Calculated properties

Compound, Symmetry, Method, Result
Cs₄Cu₆S₅, P31m, r2SCAN+rVV10 shifted to the HSE06 gap, zero-frequency electronic refractive index 2.03; ε∞ 4.11; real part of the complex refractive index at 589 nm 2.15; optical anisotropy Δn in the long-wavelength limit 0.123; refractive-index anisotropy at 589 nm 0.192; constringence 9.9
beta-NiB₄O₇, -, r2SCAN+U, Bader volume averaged over Ni sites 9.3 Å3; Bader volume averaged over B sites 1.2 Å3; Bader volume averaged over O sites 10.8 Å3
Sr₂CdAsP, Cmc2₁, r2SCAN+rVV10 shifted to the HSE06 gap, refractive index for 589 nm light polarised parallel to the a-axis 3.42; refractive index along the b axis at 589 nm 3.50; refractive index along the c axis at 589 nm 3.49
glaserite-type K₃NaMo₂O₈, P3̄m1, r2SCAN shifted to the HSE06 gap, zero-frequency electronic refractive index 1.77; ε∞ 3.14; real part of the complex refractive index at 589 nm 1.80; optical anisotropy Δn in the long-wavelength limit 0.041; refractive-index anisotropy at 589 nm 0.044; constringence 35
C₁₂H₁₆CoN₂O₆, C2/c, r2SCAN+rVV10, EFG Vzz (N) -7.33 ×10²¹ V/m²; EFG asymmetry parameter η at the N site 0.22; modulus of the nitrogen nuclear quadrupole coupling e²Qq/h 3.62 MHz; highest zero-field quadrupole resonance frequency of the N nuclei 2.92 MHz; EFG Vzz (Co) -12.5 ×10²¹ V/m²; EFG asymmetry parameter η at the Co site 0.92
TiPd₉Sn₂, P4/mmm, r2SCAN meta-GGA, real part of the relative permittivity at 633 nm -2.8; absorptive part ε2 of the complex permittivity for 633 nm light 38
ZrRuGa, P6̄2m, r2SCAN meta-GGA, electron occupation of the 4p subshell per gallium atom 2.2; occupied Ga 4p band center relative to the Fermi level -2.84 eV
Rb3WF8, Cmc21, r2SCAN+U, EFG Vzz (W) 41.7 ×10²¹ V/m²; EFG asymmetry parameter η at the W site 0.02
NiAu₃Bi₈, R3̄, r2SCAN+rVV10, "Drude plasma energy ħΩ_p 4.78 eV; r.m.s. Fermi speed 6.62 ×10⁵ m/s; ρ·λ 15.0 ×10⁻¹⁶ Ω m²; ωp,min 4.71 eV; maximum plasma frequency 4.81 eV; product of resistivity and electron mean free path along the most favourable axis 14.7 ×10⁻¹⁶ Ω m²"
SrLa₃Co, Cmmm, r2SCAN meta-GGA, D_calc 5.09 g cm⁻³
K₂Te₄O₉, P2₁/c, HSE06 hybrid DFT, calculated smallest valence-to-conduction band separation at the same k-point 4.23 eV; calculated band gap including spin-orbit coupling 4.15 eV; calculated spin-orbit-corrected direct band-gap energy 4.18 eV
La₇RuCl₁₂, R3̄, r2SCAN+rVV10, energy above the ground-state hull 88 meV atom⁻¹; crystal binding energy relative to isolated atoms 4.90 eV atom⁻¹; D_calc 3.95 g cm⁻³
BaPtCuIn₅, Imm2, r2SCAN meta-GGA, N(EF) 0.33 per eV per atom
Zr₂CoAl₃, R3̄m, r2SCAN meta-GGA, colour parameter L* 76; CIELAB a* 1; b* 2; CIELAB chroma C* 2
ternary skutterudite Co₂Ge₃Te₃, -, r2SCAN meta-GGA, hydrostatic pressure coefficient of the energy gap 5.8 meV/GPa; calculated hydrostatic deformation potential of the gap (dE_g/dlnV) -0.53 eV; calculated hydrostatic deformation potential of the lowest direct gap (dE/d ln V) -2.12 eV; bulk modulus B 91.8 GPa
BaSrAg2O4, I4/mmm, r2SCAN meta-GGA, fraction of daylight transmitted by a 10-nm-thick film 89 %; energy width ΔE of the hyperbolic window 1.76 eV; mean interband ε″ (800–2500 nm) 0.20
HgZnSe₂, Cm, r2SCAN+rVV10 shifted to the HSE06 gap, calculated absorption threshold measured from the band-gap energy 0.09 eV; direct absorption edge (α = 10 μm⁻¹) 2.35 eV; direct optical absorption coefficient α at λ = 589 nm 8.1 per μm; ideal solar conversion efficiency of a 0.5 micron thick PV cell without phonon-assisted absorption 27.5 %
BiNbSe₂, R3̄m, r2SCAN meta-GGA, colour parameter L* 77; CIELAB a* 2; b* 6; CIELAB chroma C* 7
Mg₃RuPd₂In₃, P6̄2m, r2SCAN meta-GGA, Bader volume averaged over Mg sites 6.4 Å3; Bader volume averaged over Ru sites 23.7 Å3; Bader volume averaged over Pd sites 27.8 Å3; Bader volume averaged over In sites 22.7 Å3
Y3Au2Al3, P-62m, r2SCAN meta-GGA, EFG Vzz (Y) 4.82 ×10²¹ V/m²; EFG asymmetry parameter η at the Y site 0.71; EFG Vzz (Al) -1.85 ×10²¹ V/m²; EFG asymmetry parameter η at the Al site 0.06; modulus of the aluminum nuclear quadrupole coupling e²Qq/h 6.54 MHz; highest zero-field quadrupole resonance frequency of the Al nuclei 1.96 MHz
La8Rh5Ag, I-4, r2SCAN meta-GGA, electron occupation of the 4d subshell per silver atom 9.7; occupied Ag 4d band center relative to the Fermi level -5.60 eV
Sr₃Pt₈Au, R3m, r2SCAN meta-GGA, average Bader charge of Sr 1.40 e; average Bader charge of Pt -0.50 e; average Bader charge of Au -0.19 e
LaAgCd, P6̄m2, r2SCAN meta-GGA, ρλ along the worst axis 19.8 ×10⁻¹⁶ Ω m²
SrNiCuSi, P-6m2, r2SCAN meta-GGA, atomic volume 19 Å³ per atom